First-principles data

When HfSi4Ti3 [No. 6] is calculated with DFT-PBEsol, the lattice parameter a is 5.035 Å, the b-axis lattice constant is 3.655 Å and the c is 6.562 Å.
When the (0001) surface of trigonal Te [P3121] (6.0 Å film) is calculated with hybrid DFT (HSE06), the calculated band gap is 0.74 eV. Measurements on bulk Te (P3121) find a band gap of 0.32 eV (300 K, direct).
We ran LAK on an atomically thin sheet of FePS3 (remark: doubtful: it includes the strain energy of another functional's geometry) and found that its formation energy per atom is -0.36 eV per atom.
When CK6Se [No. 12] is calculated with DFT-PBEsol (remark: doubtful), the mean atomic volume is 43.1 A^3/atom.
We ran DFT-PBEsol on CrPtTe4 [P-3m1] and found that its formation energy per atom is -0.29 eV per atom.
We ran DFT-PBE on a neutral S vacancy (V(S)) (site 2 of 3) in Pb7S6Se [No. 12] (28-atom supercell, referenced to the pure elements) and found that its energy of formation is 2.10 eV.
When a sheet of TaNbPdS6 is calculated with DFT-PBE, the formation energy per atom is -0.87 eV per atom.
We ran DFT (r2SCAN) on the S2TlY (11-20) surface [No. 166] (7.9 Å thin film) and found that its CBM depth below vacuum is 2.79 eV.